Calculations on a P-for-Te substitution (P_Te) (site 1 of 2) in monoclinic ZrAg2RbCsTe4 (P2) (1 in 16) with PBEsol (remark: doubtful: the moment doesn't fit the electron count, so bands are partly filled on this k-mesh) yield a net spin moment of the cell of 0.725 μB and a largest spin moment on one atom of 0.177 μB. With LDA, we obtain for a neutral missing Li atom (v_Li) in a sheet of LiH2N (48-atom cell) (remark: doubtful: the moment doesn't fit the electron count, so bands are partly filled on this k-mesh) a net spin moment of the cell of 0.667 μB and a largest spin moment on one atom of 0.033 μB. With r²SCANh, we obtain for a Sn-for-Sb substitution (Sn_Sb) in monoclinic ScNa2SbSe4 (P2/m) (1 in 4) (remark: doubtful) a net spin moment of the cell of 0.000 μB and a largest spin moment on one atom of 0.000 μB. Calculations on a Ge-for-Ta substitution (Ge_Ta) in wolframite indium tantalate (1 in 4) with LDA yield a net spin moment of the cell of 0.999 μB and a largest spin moment on one atom of 0.248 μB. Calculations on a neutral F self-interstitial (F_i) in elpasolite-type FeLiK2F6 (Fm-3m) (30-atom cell) with PBEsol yield a net spin moment of the cell of 14 μB and a largest spin moment on one atom of 3.903 μB. With PBEsol+SOC, we obtain for a Rh-for-Ge substitution (Rh_Ge) in chalcopyrite magnesium germanium phosphide (1 in 8) a net spin moment of the cell of 0.976 μB, a largest spin moment on one atom of 0.259 μB and a largest orbital moment on one atom, in size of 0.008 μB. Calculations on a Sb-for-Mg substitution (Sb_Mg) (5-fold site) in tetragonal magnesium boron nitride (P4/mmm) (1 in 24) with EV93 (remark: doubtful) yield a net spin moment of the cell of 0.002 μB and a largest spin moment on one atom of 0.001 μB. With r2SCAN, we obtain for In substituting for Pb in PbB4O7 (Pmn21) (1 in 4) a net spin moment of the cell of 1 μB and a largest spin moment on one atom of 0.284 μB.